{"compound": "Ca8Pd6CuAg", "space_group": "Fmm2", "system": "-1.5% biaxial strain in the (100) plane", "method": "CHGNet 0.3.0 (machine-learned potential)", "volume per atom [Å³/atom]": 23.9}